Simulation summary

Compound; System; Method; Remark; Log10 of the forward rate constant in s⁻¹ (200 °C); Log10 of the forward rate constant in s⁻¹ (300 °C); Log10 of the forward rate constant in s⁻¹ (400 °C)
WO2Cl2* → WO2Cl* + Cl* on O-precovered, Si-terminated tetragonal WSi2(112) (12.1 O/nm²); 1.24 nm² cell; harmonic transition-state theory on optB88-vdW//rev-vdW-DF2; "the same calculation in rev-vdW-DF2 missed its lab check on clean surfaces' barriers; the surface itself rearranges; the layer rearranges into a higher form than its reference, and a lower one may exist; an adsorbed state may be short-lived; it may split as it lands; the saddle has no imaginary mode on a rigid slab; may include a further rebuilding of the surface; may be too fast, as any rise to the separated fragments isn't counted"; 0.4; 2.4; 3.9